First-principles data

With rev-vdW-DF2, we obtain for Pd substituting for one Ti atom in the outermost layer of the Si/Ti-terminated C54-TiSi2(131) surface (indices refer to a cell with a < b < c) a height of Pd above the clean surface's top atoms of -0.38 Å, a displacement of Pd from the lattice site of 0.35 Å, a distance from Pd to the nearest Si of 2.49 Å, a distance from Pd to the nearest Ti of 2.86 Å, a Bader charge of Pd of -0.72 e and a largest displacement of a host atom of 0.14 Å.
Calculations on substitutional Pd at a site 4.5 Å below the Ti(0001) surface with rev-vdW-DF2 (remark: magnetic, but relaxed without spin) yield a height of Pd above the clean surface's top atoms of -4.51 Å, a displacement of Pd from the lattice site of 0.02 Å, a distance from Pd to the nearest Ti of 2.82 Å, a Bader charge of Pd of -1.83 e and a largest displacement of a host atom of 0.09 Å.
Calculations on Pd in place of one Ti atom 0.4 Å below the Si/Ti-terminated TiSi(210) surface (axes b < c < a) with rev-vdW-DF2 yield a height of Pd above the clean surface's top atoms of -0.55 Å, a displacement of Pd from the lattice site of 0.14 Å, a distance from Pd to the nearest Si of 2.39 Å, a distance from Pd to the nearest Ti of 2.96 Å, a Bader charge of Pd of -0.68 e and a largest displacement of a host atom of 0.08 Å.